## MgRh4ZnGa2 (P4/mmm), neutral Ga vacancy (site 2 of 2), 32-atom cell
rev-vdW-DF2 results
DOS within ~0.4 eV of EF: 0.494 states/eV per atom

## rhombohedral Al1 C3 Hf1 Ti5 (R3m, No. 160), Ti_Al^{×} defect, 40-atom supercell, elemental reference states
r2SCAN results
E_form: 1.33 eV